hydroxylated w-ZnO(0001) with a bridging OH coverage of 5.6 nm⁻², surface Zn atom (bonded to 4 O; 1.3 Å below the adsorbate-free surface's top heavy atom; one of 2 alike) beside the adsorbed product of the step O-SnMe3* + H2O → O-SnMe2(OH)* + CH4 (earlier: SnMe4 binds at O-H and loses Me as CH4), surface coverage 0.92 nm⁻² by HSE06 ΔSCF on r²SCAN+rVV10 geometries (remark: its lab check passed, but had no case like this; the slab has an unscreened polarization field; the slab's own field lowers the top's lines by roughly 0.2 eV against the substrate's; its calibration, in a metal, may not carry over; the product may have lower forms) => Zn 2p3/2 binding energy (referenced to the vacuum level of the adsorbate-free surface, calibrated to one measured line) 1024.55 eV